formula & symmetry & system & functional & remark & result \\
\hline
wurtzite BeO & P63mc & vacancy of O next to a vacancy of O, charge -2, atom: Be with 2 O at 1.76 Å and 4 Be at 2.10 to 2.26 Å, 1.2 Å from the defect & PBEsol ΔSCF on r2SCAN geometries & such values missed their lab check, which had only other elements & Be 1s core-level shift relative to the perfect crystal -3.47 eV \\
wurtzite GaN & No. 186 & vacancy on the N sublattice next to Be at the Ga position (V_N–Be_Ga), charge +2, atom: Be with 3 N at 1.69 to 1.70 Å, part of the defect & PBEsol ΔSCF on r2SCAN geometries & such values missed their lab check, which had only other elements & Be 1s BE shift referenced to the beryllium-on-gallium defect with charge -1 1.28 eV \\